Computed values

Formula & Case & Method & Result \\
\hline
the second transition state in the aqueous cleavage of the Si-Ge bond of SiH(GeH3)(OH)-GeH3 (a cluster model of SiGe) by HF with H3O⁺ & 3 further explicit waters, etchant at 1 mol/L, its parts already together, associative path; at this point: Si-Ge breaks and 2 H transfers & ωB97M-V/SMD//B3LYP-D4 & Si-Ge Wiberg bond order (bond to the leaving group) 0.30; intrinsic atomic orbital charge on the central Si 1.20 e; intrinsic atomic orbital charge on the leaving Ge -0.31 e \\
the first intermediate in the aqueous cleavage of the Si-Ge bond of Si(GeH3)(OH)2-GeH3 (a cluster model of SiGe) by water & 6 further explicit waters, in pure water, associative path; at this point: adduct & ωB97M-V/SMD//B3LYP-D4 & Si-Ge Wiberg bond order (bond to the leaving group) 0.79; intrinsic atomic orbital charge on the central Si 1.23 e; intrinsic atomic orbital charge on the leaving Ge 0.03 e \\
first saddle point along the reaction coordinate for Si–Ge cleavage by OH⁻ in water (SiGe modeled as a SiH2(GeH3)-GeH3 cluster) & no further explicit waters, etchant at 1 mol/L, associative path; at this point: Si-O forms & ωB97M-V/SMD//B3LYP-D4 & Si-Ge Wiberg bond order (bond to the leaving group) 1; intrinsic atomic orbital charge on the central Si 0.32 e; intrinsic atomic orbital charge on the leaving Ge 0.23 e; Si-O Wiberg bond order (forming bond) 0.06 \\
first saddle point along the reaction coordinate for Si–Ge cleavage by OH⁻ in water (SiGe modeled as a Si(GeH3)(OH)2-GeH3 cluster) & 6 further explicit waters, etchant at 1 mol/L, associative path; at this point: Si-O forms and H transfer & ωB97M-V/SMD//B3LYP-D4 & Si-Ge Wiberg bond order (bond to the leaving group) 0.91; intrinsic atomic orbital charge on the central Si 1.15 e; intrinsic atomic orbital charge on the leaving Ge 0.16 e; Si-O Wiberg bond order (forming bond) 0.10 \\
first saddle point along the reaction coordinate for Si–Ge cleavage by NH2O⁻ in water (SiGe modeled as a Si(GeH3)3-GeH3 cluster) & 3 further explicit waters, etchant at 1 mol/L, associative path; at this point: Si-O forms & ωB97M-V/SMD//B3LYP-D4 & Si-Ge Wiberg bond order (bond to the leaving group) 0.97; intrinsic atomic orbital charge on the central Si 0.13 e; intrinsic atomic orbital charge on the leaving Ge 0.25 e; Si-O Wiberg bond order (forming bond) 0.12 \\
first saddle point along the reaction coordinate for Si–Ge cleavage by OH⁻ in water (SiGe modeled as a Si(OH)3-Ge(SiH3)3 cluster) & 3 further explicit waters, etchant at 1 mol/L, associative path; at this point: Si-O forms and H transfer & ωB97M-V/SMD//B3LYP-D4 & Si-Ge Wiberg bond order (bond to the leaving group) 0.83; intrinsic atomic orbital charge on the central Si 1.59 e; intrinsic atomic orbital charge on the leaving Ge -0.37 e; Si-O Wiberg bond order (forming bond) 0.22 \\
2nd TS for Si-Ge cleavage with OH⁻(aq) as the etching species and the Si(OH)F2-GeH3 cluster standing in for SiGe & 3 further explicit waters, etchant at 1 mol/L, associative path; at this point: Si-Ge breaks & ωB97M-V/SMD//B3LYP-D4 & Si-Ge Wiberg bond order (bond to the leaving group) 0.26; intrinsic atomic orbital charge on the central Si 1.95 e; intrinsic atomic orbital charge on the leaving Ge -0.33 e \\
second transition state in the aqueous cleavage of the Si-Ge bond of Si(OH)2-Ge on an edge of a ten-atom cage cut from silicon and capped with H, as on a (100) face, with Si elsewhere (a cluster model of SiGe) by water & 3 further explicit waters, in pure water, associative path; at this point: Si-Ge breaks and H transfer & ωB97M-V/SMD//B3LYP-D4 & Si-Ge Wiberg bond order (bond to the leaving group) 0.12; intrinsic atomic orbital charge on the central Si 1.51 e; intrinsic atomic orbital charge on the leaving Ge -0.50 e \\